When a Zn atom (with a share of the trapped electrons; neighbours O at 1.90 and 2.01 Å; nearest metal In at 2.55 Å; 1.17 Å from the defect) at an O vacancy (charge 0; the missing O was bonded to 1 In and 2 Zn; nearest metals Zn at 1.2 Å, In at 1.8 Å, Zn at 2.5 Å, Zn at 3.3 Å and Zn at 3.3 Å) in amorphous In-Ga-Zn oxide (In:Ga:Zn = 2:1:3) is calculated with r2SCAN (remark: not checked against measurements; a learned potential made the glass; with the core hole its sign may differ), the initial-state Zn 1s binding-energy shift (relative to its element's mean in the defect-free film) is 1.33 eV and the initial-state Zn 1s binding-energy shift (relative to the same atom without the defect) is 1.44 eV.
We ran r2SCAN on a Zn atom (bonded to 4 O; to 5 O without the defect; 2.04 Å from the defect) at an O vacancy with one H 3.9 Å away (charge -1; as H on metal; the missing O was bonded to 1 Ga and 3 Zn; the metals nearest to the vacant site are Zn at 1.5 Å, Zn at 1.6 Å, Zn at 1.8 Å, Zn at 2.0 Å and Zn at 3.3 Å) in amorphous ternary oxide containing gallium and zinc in a mole ratio of 1 to 2 (remark: not checked against measurements; a learned potential made the glass; metals trap two of the electrons, and in HSE06 such forms are almost never as stable as charge +1; without the cell's charged background, about 0.2 eV higher per unit of positive charge; with the core hole its sign may differ) and found that its initial-state Zn 1s binding-energy shift (relative to its element's mean in the defect-free film) is 0.23 eV and its initial-state Zn 1s binding-energy shift (relative to the same atom without the defect) is 0.76 eV.
We ran r2SCAN on a Zn atom (bonded to 4 O; 3.20 Å from the defect) at an O vacancy with one H 2.5 Å away (charge -1; as H on metal; the missing O was bonded to 2 Ga and 1 Zn; the metals nearest to the vacant site are Ga at 1.4 Å, Zn at 1.6 Å, Ga at 2.9 Å, Ga at 3.4 Å and Zn at 3.4 Å) in a-In–Ga–Zn–O with cation ratio In:Ga:Zn = 2:3:1 (remark: not checked against measurements; a learned potential made the glass; metals trap two of the electrons, and in HSE06 such forms are almost never as stable as charge +1; without the cell's charged background, about 0.2 eV higher per unit of positive charge; with the core hole its sign may differ) and found that its initial-state Zn 1s binding-energy shift (relative to its element's mean in the defect-free film) is 0.66 eV and its initial-state Zn 1s binding-energy shift (relative to the same atom without the defect) is 0.45 eV.
We ran r2SCAN on a Zn atom (bonded to 4 O; 1.94 Å from the defect) at an O vacancy holding one H (charge +1; as H on metal; the missing O was bonded to 2 In and 2 Zn; nearest metals Zn at 1.9 Å, In at 2.0 Å, Zn at 2.3 Å, In at 2.4 Å and Zn at 3.3 Å) in amorphous ternary oxide containing indium and zinc in a mole ratio of 1 to 2 (remark: not checked against measurements; a learned potential made the glass; without the cell's charged background, about 0.2 eV higher per unit of positive charge; with the core hole its sign may differ) and found that its initial-state Zn 1s binding-energy shift (relative to its element's mean in the defect-free film) is 0.47 eV and its initial-state Zn 1s binding-energy shift (relative to the same atom without the defect) is 0.06 eV.
We ran r2SCAN on a Zn atom (with a share of the trapped electrons; neighbours O at 1.94, 1.98 and 2.09 Å; nearest metal In at 2.59 Å; 1.91 Å from the defect) at an O vacancy (charge 0; the missing O was bonded to 2 In, 1 Ga and 1 Zn; nearest metals In at 1.8 Å, Zn at 1.9 Å, In at 2.3 Å, Zn at 3.2 Å and Ga at 3.2 Å) in a-In–Ga–Zn–O with cation ratio In:Ga:Zn = 1:3:2 (remark: not checked against measurements; a learned potential made the glass; includes a lasting rearrangement of the glass; with the core hole its sign may differ) and found that its initial-state Zn 1s binding-energy shift (relative to its element's mean in the defect-free film) is 0.47 eV and its initial-state Zn 1s binding-energy shift (relative to the same atom without the defect) is 0.33 eV.
When a Zn atom (bonded to 4 O and 1 H; to 4 O without the defect; 1.71 Å from the defect) at an O vacancy with one H 2.1 Å away (charge -1; as H on metal; the missing O was bonded to 2 In and 2 Zn; the metals nearest to the vacant site are Zn at 1.7 Å, In at 2.0 Å, Zn at 2.3 Å, In at 2.6 Å and Zn at 2.6 Å) in amorphous In-Zn oxide (In:Zn = 1:3) is calculated with r2SCAN (remark: not checked against measurements; a learned potential made the glass; it may ionize in a larger cell; metals trap two of the electrons, and in HSE06 such forms are almost never as stable as charge +1; without the cell's charged background, about 0.2 eV higher per unit of positive charge; with the core hole its sign may differ), the initial-state Zn 1s binding-energy shift (relative to its element's mean in the defect-free film) is 0.08 eV and the initial-state Zn 1s binding-energy shift (relative to the same atom without the defect) is 0.03 eV.
When a Zn atom (bonded to 4 O; 3.85 Å from the defect) at interstitial H (charge -1; as H on metal; nearest metals Zn at 1.6 Å, In at 1.9 Å, Ga at 2.5 Å, Ga at 3.0 Å and Ga at 3.4 Å) in a-In–Ga–Zn–O with cation ratio In:Ga:Zn = 1:1:2 is calculated with r2SCAN (remark: not checked against measurements; a learned potential made the glass; usually not the lowest form at this charge; includes a lasting rearrangement of the glass; without the cell's charged background, about 0.2 eV higher per unit of positive charge; with the core hole its sign may differ), the initial-state Zn 1s binding-energy shift (relative to its element's mean in the defect-free film) is 0.21 eV and the initial-state Zn 1s binding-energy shift (relative to the same atom without the defect) is 0.11 eV.
When a Zn atom (with a share of the trapped electrons; neighbours O at 1.92 and 2.06 Å; nearest metal Zn at 2.42 Å; 1.62 Å from the defect) at an O vacancy (charge 0; the missing O was bonded to 2 Ga and 2 Zn; nearest metals Zn at 1.6 Å, Zn at 1.6 Å, Ga at 1.9 Å, Ga at 2.5 Å and Ga at 3.5 Å) in amorphous ternary oxide containing gallium and zinc in a mole ratio of 2 to 1 is calculated with r2SCAN (remark: not checked against measurements; a learned potential made the glass; with the core hole its sign may differ), the initial-state Zn 1s binding-energy shift (relative to its element's mean in the defect-free film) is 1.55 eV and the initial-state Zn 1s binding-energy shift (relative to the same atom without the defect) is 0.72 eV.
We ran r2SCAN on a Zn atom (bonded to 4 O; 3.19 Å from the defect) at an O vacancy with one H 4.4 Å away (charge -1; as H on metal; the missing O was bonded to 2 In and 2 Zn; the metals nearest to the vacant site are In at 1.8 Å, In at 2.0 Å, Zn at 2.2 Å, Zn at 3.2 Å and In at 3.5 Å) in amorphous In-Zn oxide (In:Zn = 2:1) (remark: not checked against measurements; a learned potential made the glass; the structure isn't a minimum in HSE06; it may ionize in a larger cell; metals trap two of the electrons, and in HSE06 such forms are almost never as stable as charge +1; without the cell's charged background, about 0.2 eV higher per unit of positive charge; with the core hole its sign may differ) and found that its initial-state Zn 1s binding-energy shift (relative to its element's mean in the defect-free film) is -0.01 eV and its initial-state Zn 1s binding-energy shift (relative to the same atom without the defect) is 0.17 eV.
We ran r2SCAN on a Zn atom (bonded to 4 O; 3.58 Å from the defect) at an O vacancy holding one H (charge +1; as H on metal; the missing O was bonded to 2 In, 1 Ga and 1 Zn; nearest metals Ga at 1.6 Å, Zn at 2.1 Å, In at 2.4 Å, In at 2.5 Å and Ga at 3.2 Å) in a-In–Ga–Zn–O with cation ratio In:Ga:Zn = 4:1:1 (remark: not checked against measurements; a learned potential made the glass; without the cell's charged background, about 0.2 eV higher per unit of positive charge; with the core hole its sign may differ) and found that its initial-state Zn 1s binding-energy shift (relative to its element's mean in the defect-free film) is -0.19 eV and its initial-state Zn 1s binding-energy shift (relative to the same atom without the defect) is 0.12 eV.
When a Zn atom (bonded to 5 O; 3.96 Å from the defect) at an O vacancy (charge 0; the missing O was bonded to 4 Zn; nearest metals Zn at 1.7 Å, Zn at 1.7 Å, Zn at 1.8 Å, Zn at 2.4 Å and Zn at 3.2 Å) in amorphous ternary oxide containing indium and zinc in a mole ratio of 1 to 5 is calculated with r2SCAN (remark: not checked against measurements; a learned potential made the glass; with the core hole its sign may differ), the initial-state Zn 1s binding-energy shift (relative to its element's mean in the defect-free film) is -0.37 eV and the initial-state Zn 1s binding-energy shift (relative to the same atom without the defect) is 0.13 eV.
We ran r2SCAN on a Zn atom (bonded to 4 O; 2.58 Å from the defect) at an O vacancy with one H 2.3 Å away (charge -1; as H on metal; the missing O was bonded to 3 In and 1 Ga; the metals nearest to the vacant site are In at 1.9 Å, In at 1.9 Å, Ga at 2.1 Å, In at 2.6 Å and Ga at 3.6 Å) in non-crystalline InGaZnO4 (remark: not checked against measurements; a learned potential made the glass; it may ionize in a larger cell; metals trap two of the electrons, and in HSE06 such forms are almost never as stable as charge +1; without the cell's charged background, about 0.2 eV higher per unit of positive charge; with the core hole its sign may differ) and found that its initial-state Zn 1s binding-energy shift (relative to its element's mean in the defect-free film) is -0.34 eV and its initial-state Zn 1s binding-energy shift (relative to the same atom without the defect) is 0.15 eV.